Calculated properties

gas-phase CH₄ activation by Ir(CH₂CHCH₂)(CO)₃ through oxidative addition to yield IrH(CH₂CHCH₂)(CH₃)(CO)₃ / r2SCAN-D4//ωB97X-D3(BJ) (remark: the same calculation in ωB97M-V missed its lab check on activation energies) / activation enthalpy at 298 K (from separated reactants, singlet path) 158.6 kJ/mol
hydroxylated monoclinic HfO₂ (-111) facet with 2.3 terminal OH and 2.3 μ-OH groups per nm², Cu atom (in C5H12CuSi; bonded to 2 C, and to 2 O of the surface) of the adsorbed product of the step O-H* + Cu(hfac)(vtms) → O-Cu(vtms)* + Hhfac (vtms = vinyltrimethylsilane), adsorbate coverage of 0.76 per nm² / r2SCAN ΔSCF on r2SCAN+rVV10 geometries (remark: not checked against measurements; the product may have lower forms; less sure for a transition metal in a compound) / core-level Cu 2p3/2 binding-energy shift (relative to Cu bonded to 2 O and 2 C in gaseous Cu(hfac)(vtms)) -1.19 eV / initial-state part of the Cu 2p3/2 shift (relative to Cu bonded to 2 O and 2 C in gaseous Cu(hfac)(vtms)) -0.25 eV / final-state (screening) part of the Cu 2p3/2 shift (relative to Cu bonded to 2 O and 2 C in gaseous Cu(hfac)(vtms)) -0.94 eV